Sn3In3Ca2 (space group Pmmm, #47) was studied in r2SCAN meta-GGA, where its per-atom electron population of the occupied In(5s) states equals 1.4, its EF-referenced center of mass of the occupied In 5s partial DOS equals -5.00 eV, its per-atom electron population of the occupied In(5p) states equals 2.1, its EF-referenced center of mass of the occupied In 5p partial DOS equals -3.09 eV, its per-atom electron population of the occupied Sn(5s) states equals 1.6 and its EF-referenced center of mass of the occupied Sn 5s partial DOS equals -6.85 eV.